Calculated properties

Measurements on O2 Si1 (amorphous) find an electron affinity of 0.9 eV (298 K). When the (110) monoclinic O2 Si1 surface in Cc (O-terminated, with SiO beneath, from the bulk band edges) is calculated with r2SCAN meta-GGA, the electron affinity (EA) is 4.70 eV.

We ran r2SCAN+rVV10 on the (101) tetragonal Bi2 Sr1 Zn1 surface in I4/mmm (terminated by a half layer of Bi, with Bi and Zn beneath) and found that its work function φ is 3.81 eV.

We ran HSE06 hybrid DFT on H_i in tetragonal Al4 C2 S1 Se1 in I-4 and found that its transition level (+/−) above Ev is 1.86 eV and its transition level (+/−) below Ec is 0.43 eV.

When monoclinic Bi1 Gd1 O3 in Cm is calculated with r2SCAN meta-GGA, the shortest Bi–O bond length is 2.10 Å and the shortest Gd–O bond length is 2.24 Å.